We ran r2SCAN+rVV10 on rev-vdW-DF2 geometries on an ordered monolayer of the carboxylic acid C8H8O2 (R-COOH → RCOO* + ½ H2, R = benzyl) on bare RuAl(110) surface (grafting density 3.99 molecules/nm², 2 per simulation cell) (remark: this kind of calculation missed its lab check; r2SCAN+rVV10's magnetism here may be an artefact; such changes were mostly too negative) and found that its Φ_coated − Φ_uncoated is -1.21 eV.
When dissolved Cd in VN in P-6m2 (rich limits set by the pure elements or spontaneous vacancies, ignoring other compounds) is calculated with PBEsol on r2SCAN geometries (remark: the same calculation in r2SCAN missed its lab check; a structure wasn't relaxed in its final electronic state; this route is in doubt), the equilibrium Ea for V-vacancy-assisted diffusion from the ground-state site, V-rich is 6.97 eV, the equilibrium activation energy for diffusion by the N vacancy mechanism, relative to its most stable site (V-rich limit) is 6.91 eV, the equilibrium activation energy for diffusion by the V vacancy mechanism, relative to its most stable site (N-rich limit) is 4.22 eV and the equilibrium Ea for N-vacancy-assisted diffusion from the ground-state site, N-rich is 15.18 eV.
We ran r2SCAN+rVV10 on W(110) slab, initially bare, with Br surface coverage of 14.2 atoms per square nanometre (A = 0.85 nm² per surface cell) (remark: a rebuilt layer, which a real surface needn't reach) and found that its average Bader charge on added Br atoms coordinated to 1 W is -0.46 e and its mean length of the Br-W bonds formed by added Br with W coordination number 1 is 2.499 angstrom.
We ran HSE on trivalent Si center back-bonded to two Si atoms and one O atom near the Si(001)/HfSiO4 interface (0.7 Å into the Si from interface 1, the upper (001) face of Si against HfSiO4, total charge 0, reaction: Si• + HF → Si-F + H) (remark: one path at one site in one model; the released atom ends up bonded, not free; not checked against measurements) and found that its activation barrier in the forward direction is 0.99 eV, its Ea,rev is 1.79 eV and its energy of the final state relative to the initial state is -0.80 eV.
We ran HSE on a pair made of a Mg dopant on a Hf site and a F dopant on an O site in ordered Hf0.5Zr0.5O2 in #7 (polar orthorhombic phase, Hf and Zr in alternate (001) planes, charge 0, spin 1/2, on the O site with 1 Hf and 2 Zr at a mean 2.11 Å, about C1 symmetry, nucleus: F with 2 Zr at 2.11 to 2.25 Å and 1 Mg at 2.28 Å, part of the defect, 3.03 Å from the atom with the most spin) (remark: this charge is never the stable one; in a test radical the isotropic part was over 25% off the all-electron value) and found that its ¹⁹F hyperfine A-tensor eigenvalue with the smallest absolute value is -5.28 MHz, its ¹⁹F principal hyperfine coupling constant (intermediate in magnitude) is -5.35 MHz, its principal value of A(¹⁹F) with the largest magnitude is 7.55 MHz and its core-polarisation correction to a_iso(¹⁹F) is -1.37 MHz.
When a neutral As atom on N's site in H-covered AlN(0001)-2×2 with N adatoms (1.00 nm² cell) is calculated with r2SCAN+rVV10 (remark: includes a rearrangement of the surface; charges from the smooth valence density), the Bader charge of the As atom (in an adatom's place) is -1.17 e, the Bader charge of the As atom (in the second atomic layer) is -2.11 e and the Bader charge of the As atom (in the fourth atomic layer) is -2.20 e.
When the band of the skeletal bend at C bonded to three C, Pt and Ru (mixed with the C-C stretch of CH2 bonded to C and Ru; rock of CH2 bonded to C and Ru; the highest in wavenumber of 4 such; one mode per cell) at the reacting site after the step Pt(MeCp)Me3 → C9H15Pt* + H* (Pt(MeCp)Me3 dissociates at a C-H bond of the ring's methyl) on Ru(0001) surface with a (2×2) overlayer of O in hcp hollows at 0.25 ML coverage (A_cell = 1.0 nm²) is calculated with r2SCAN+rVV10 (remark: the product may have lower forms), the assigned motion's contribution to the vibrational band is 20 %.
When the band of the bend of OH bonded to three La (mixed with the bend of OH bonded to two La; the 3rd highest in wavenumber of 3 such; 5 modes per cell) at the reacting site before the step O-H* + MoO2Cl2 → O-MoO2Cl* + HCl on hydroxylated hexagonal La2O3(0001), with 10.0 OH per nm² (1.2 nm² cell) is calculated with r2SCAN+rVV10 (remark: such values missed their lab check in r2SCAN+rVV10; one of several forms of this termination; less sure, as it couples to atoms that were held), the lowest harmonic normal-mode frequency within the band is 500 cm-1, the maximum harmonic wavenumber among the band's modes is 584 cm-1, the harmonic wavenumber for polarization perpendicular to the surface is 538 cm-1 and the harmonic wavenumber for an electric field parallel to the surface is 530 cm-1.
We ran rev-vdW-DF2 + harmonic transition-state theory on inward migration of atomic boron at the (110) surface of rhodium (B areal density 1.6 nm⁻², from the energetically preferred site in the top 2.15 Å to that 2.15–4.3 Å below the surface) (remark: not checked against measurements; a host atom moved far off its site) and found that its log₁₀(k/s⁻¹) at 200 °C is -9.8, its log₁₀(k/s⁻¹) at 300 °C is -5.9 and its log₁₀(k/s⁻¹) at 400 °C is -3.1.
We ran HSE on a pair made of a F dopant on an O site and a Ca dopant on an Al site in α-Al2O3 (q = -1, S = 1/2, approximately C1 symmetry) (remark: this charge is never the stable one) and found that its total net spin on aluminum atoms is 0.45 electrons, its total net spin on calcium atoms is 0.12 electrons, its total net spin on fluorine atoms is 0.13 electrons and its total net spin on oxygen atoms is 0.30 electrons.
We ran r2SCAN ΔSCF on a Zn atom (neighbours O at 1.88, 2.01 and 2.02 Å; H at 1.63 Å; nearest metal Zn at 2.72 Å; 1.63 Å from the defect) at an O vacancy with one H 3.4 Å away (charge -1; as H on metal; the missing O was bonded to 1 Ga and 2 Zn; the metals nearest to the vacant site are Zn at 1.6 Å, Zn at 1.7 Å, Zn at 2.1 Å, Zn at 2.2 Å and Zn at 3.3 Å) in amorphous In-Ga-Zn oxide (In:Ga:Zn = 1:1:4) (remark: not checked against measurements; a learned potential made the glass; it may ionize in a larger cell; metals trap two of the electrons, and in HSE06 such forms are almost never as stable as charge +1; includes a lasting rearrangement of the glass; without the cell's charged background, about 0.2 eV higher per unit of positive charge) and found that its Zn 2p chemical shift in binding energy, referenced to the average of all Zn sites in the defect-free film is 0.23 eV.
We ran r2SCAN+rVV10 on Mo on Bi's site in BiSbTe3 in P2/m (an ordered alloy) (remark: the spin is unsure) and found that its number of unpaired electrons in the 0 charge state is 3 and its μ_Mo in the PAW sphere at defect charge state q = 0 is 2.44 Bohr magnetons.
We ran r2SCAN with semicore states on an O atom (bonded to 4 In at 2.17 to 2.26 Å) in amorphous In-Ga mixed oxide with a molar In-to-Ga ratio of 2:1 (defect-free quenched configuration #7) (remark: such values missed their lab check; a learned potential made the glass) and found that its ¹⁷O quadrupole coupling C_Q (eQV_zz/h) is -2.93 MHz.
When the aqueous cleavage of the Si-O bond of SiF-O at a corner of the cube Si8O12, whose other corners bear H (a cluster model of SiO2) by water (helped by H3PO4) (associative attack at 1 molar etchant, with 3 more water molecules included explicitly) is calculated with B3LYP-D4/C-PCM (remark: this method missed its lab check), the Gibbs free energy increase at 25 °C between the two points that define the ωB97M-V barrier is 64.7 kJ/mol.
When a shorted capacitor of wurtzite Al0.67Sc0.33N (0001) between Pt(111) electrodes (8 cation planes thick, ordered alloy with zigzag chains of the rarer cation, fcc Pt strained to fit the film, single domain, with 1/3 F added for each outermost cation at its top interface, polarized away from the top interface) is calculated with PBEsol on r2SCAN+rVV10 geometries (remark: not checked against measurements; an interface reacted; includes any change in the interface's reconstruction), the energy change from the stoichiometric interface (relative to F2 at 0 K, uncorrected) is -2.21 eV per F added.
When Si2Cl6(ads) on TiSi2(111) (C54 phase, Si-terminated, precovered with CH3CH(CH3)O at 3.7 × 10¹⁴ cm⁻²) (lateral cell area: 1.36 nm²) is calculated with rev-vdW-DF2 (remark: this method missed its lab check on clean surfaces; the surface itself rearranges), the binding energy to the surface (negative if bound) is -0.57 eV and the adsorption energy difference from the bare surface (positive if weaker) is -0.08 eV.
We ran ωB97M-V/SMD//B3LYP-D4 on the second intermediate in the aqueous cleavage of the Si-N bond of Si(OSiH3)2(NH2)-NHSiH3 (a cluster model of silicon oxynitride) by HF2⁻ with NH4⁺ (3 further explicit waters, etchant at 1 mol/L, its parts already together, associative path; at this point: adduct) and found that its Wiberg bond index (WBI) for the Si-N bond to the departing group is 0.62, its partial charge on the central Si from IAO population analysis is 1.82 e and its IAO-derived partial atomic charge on the N being displaced is -1.18 e.
We ran r²SCAN on a Zn atom (with a share of the trapped electrons; neighbours O at 2.01, 2.02 and 2.26 Å; nearest metal Zn at 2.84 Å; 1.58 Å from the defect) at an O vacancy with one H 2.3 Å away (charge -1; as H on metal; the missing O was bonded to 2 In and 2 Zn; the metals nearest to the vacant site are Zn at 1.6 Å, In at 1.8 Å, Zn at 1.9 Å, In at 2.3 Å and Ga at 3.4 Å) in amorphous InGaZnO4 (cooled at 270 K/ps) (remark: a learned potential made the glass; it may ionize in a larger cell; metals trap two of the electrons, and in HSE06 such forms are almost never as stable as charge +1) and found that its defect-induced increase in the s-electron population of the atom's sphere is 0.05.
When Fe on Ga's site near the interface of amorphous SiO2 on amorphous InGaZnO4 (model 2) (4.1 Å into the amorphous InGaZnO4 from interface 1) is calculated with HISS (remark: one site in one model; the glass itself may hold the carrier; includes a wider rearrangement of the stack; an unsure charge correction), the Fermi level above the amorphous InGaZnO4 VBM at which charge states +2 and +1 have equal formation energy is 0.99 eV and the Fermi level above the amorphous InGaZnO4 VBM at which charge states +1 and 0 have equal formation energy is 0.90 eV.
When the reaction Si-H + H2S → Si-SH + H2 of one molecule with one Si-H bond in hydrogenated amorphous Si network (H12Si108) in which 10% of the atoms are H (lowest value found among bonds of this type) is calculated with r2SCAN+rVV10 (remark: barely checked against measurements; a learned potential made the glass; some cells of the glass have a lower form; probably about 0.2 eV too low, to judge by coupled cluster on molecules; a higher saddle may lie on the way; the gap nearly closes, so one determinant may be unreliable), the E(TS) − E(free molecule) − E(empty glass) is 0.81 eV.
We ran binary-encounter-Bethe (BEB) theory on G0W0 levels//ωB97X-D3(BJ) on gaseous TeI (name: tellurium monoiodide) (remark: this method missed its lab check) and found that its peak total electron-impact ionisation cross-section is 11.5 Å².
We ran r2SCAN+rVV10 on wurtzite-type ZnO with beryllium substituted on 8.33% of the cation sites ((0001) film, +2% biaxial strain, Zn44Be4O48 SQS cell, homogeneous polarization switching via the h-BN-like structure) and found that its VTS per cation is 21.55 Å^3, its transition-state c/a ratio is 1.461 and its computed energy gap (at the transition state) is 1.62 eV.
When one NO molecule in amorphous As2Se3 (at one cell's bottleneck, centred 1.96 Å from the nearest atom of the undisturbed glass, closest contact N to Se 2.66 Å, at the transition state) is calculated with r2SCAN+rVV10 (remark: a learned potential made the glass; the search can miss sites where the gas takes an electron or reacts), the Bader charge q_mol of the molecule is -0.20 e, the spin population on the molecule normalised to that of the free molecule is 0.87, the intramolecular bond length is 1.178 angstrom, the maximum displacement d_max of any glass atom is 1.40 angstrom and the strain energy E_strain of the host glass is 0.55 eV.
When a freestanding (0001) thin film (t = 0.79 nm) of Co in #194 (4-atomic-layer slab, ordered H adsorption on the top side at 9.6 × 10¹⁴ atoms/cm², conduction along [11-20] at 300 K, site-projected within atomic spheres) is calculated with GGA-PBEsol, the ballistic conductance fraction on the H adatoms is 0.5 %, the fraction of the ballistic conductance carried by layer 1 from the top is 28.7 %, the fraction of the ballistic conductance carried by layer 2 from the top is 23.8 %, the fraction of the ballistic conductance carried by layer 3 from the top is 21.7 % and the fraction of the ballistic conductance carried by layer 4 from the top is 25.3 %.
When the etch reaction HfF4(s) + 4 CF3COOH(g) → Hf(CF3COO)4(g) + 4 HF(g) of HfF4(s) in C2/c is calculated with ωB97M-V//r2SCAN+rVV10 (remark: only r2SCAN+rVV10 has a lab check's verdict), the overall ΔE per removed atom is 3.30 eV.
We ran TASK on an O vacancy with added OH near the interface of nitrided SiO2 on the polar faces of 4H-SiC (d = 0.9 Å into nitrided a-SiO2, interface 1 (4H-SiC Si face, (0001))) (remark: one site in one model; one charge is only metastable; a lower structure may be missing; the same calculation in HSE06 missed its lab check) and found that its (+1/0) charge transition level above the VBM of 4H-SiC is 3.01 eV.
When diffusion of interstitial Ca in zinc-blende GaP (path: the lowest for long-range travel, charge +2) is calculated with GGA-PBEsol (remark: not checked against measurements), the migration energy ΔEm is 1.49 eV, the migration volume (positive if pressure raises the barrier) is 6.0 Å^3, the rate of change of the diffusion barrier with equibiaxial tensile strain in the (001) plane is -35 meV/%, the minimum strain derivative of the migration barrier over orientations, uniaxial stress along [110] (tensile strain positive) is -69 meV/% and the maximum strain derivative of the migration barrier over orientations, uniaxial stress along [110] (tensile strain positive) is 35 meV/%.
When the aqueous oxidation of the Si-H bond of Si(OH)-H on an edge of a ten-atom cage cut from silicon and capped with H, as on a (100) face (a cluster model of silicon) by H2O2 with HCl (3 further explicit waters, etchant at 1 mol/L, its parts already together, multistep oxidation) is calculated with ωB97M-V/SMD//B3LYP-D4 (remark: this method missed its lab check), the gas-phase ΔEel part of the activation Gibbs energy at 25 °C is 38.4 kJ/mol, the continuum solvation correction ΔΔG_solv to the free-energy barrier at 25 °C is 17.2 kJ/mol, the ΔZPE‡ at 25 °C is -2.7 kJ/mol, the thermal correction to ΔH‡ at 25 °C (ZPE not included) is -0.7 kJ/mol and the contribution of the entropy of activation to ΔG‡ at 25 °C (−TΔS‡) is 58.8 kJ/mol.
We ran r²SCAN on an In atom (bonded to 5 O and 1 H; to 5 O without the defect; 2.42 Å from the defect) at an O vacancy with one H 2.4 Å away (charge -1; as H on metal; the missing O was bonded to 1 In and 2 Zn; the metals nearest to the vacant site are Zn at 1.5 Å, Zn at 1.6 Å, In at 2.4 Å, Zn at 2.8 Å and Zn at 2.9 Å) in amorphous In-Ga-Zn oxide (In:Ga:Zn = 5:1:6) (remark: such values missed their lab check, which had only other elements; a learned potential made the glass; it may ionize in a larger cell; metals trap two of the electrons, and in HSE06 such forms are almost never as stable as charge +1) and found that its ¹¹⁵In quadrupole coupling C_Q (eQV_zz/h) is -160 MHz and its EFG asymmetry parameter η is 0.65.
When 4H-SiC(000-1) with one H per top C atom, after an uptake of 4.1 H nm⁻² (A = 0.98 nm² per surface cell) is calculated with r2SCAN+rVV10 (remark: a rebuilt layer, which a real surface needn't reach; from a provisional projection; on the hexagonally stacked one of this polytype's two terraces), the baseline mean ICOHP per surviving Si–C back bond, prior to modification, surface Si that goes on to bond 1 added H is -7.27 eV and the post-modification mean ICOHP of surviving back bonds to C at surface Si bonded to 1 added H is -7.03 eV.
We ran r²SCAN on a Zn atom (bonded to 4 O; to 5 O without the defect; 2.33 Å from the defect) at an O vacancy (charge 0; the missing O was bonded to 2 Ga and 2 Zn; nearest metals Zn at 2.1 Å, Ga at 2.2 Å, Ga at 2.2 Å, Zn at 2.3 Å and Ga at 3.5 Å) in amorphous Ga-Zn oxide (Ga:Zn = 2:1) (remark: such values missed their lab check; a learned potential made the glass) and found that its zinc-67 quadrupolar coupling C_Q is -24.0 MHz and its EFG asymmetry parameter η is 0.12.
We ran rev-vdW-DF2 on Si2H6 adsorbed on Si-terminated tetragonal MoSi2(112) precovered with 3.6 (Cp) per nm² (1.65 nm² cell) (remark: this method missed its lab check on clean surfaces; the search may have missed a lower arrangement of the layer) and found that its binding energy to the surface (negative if bound) is -0.33 eV.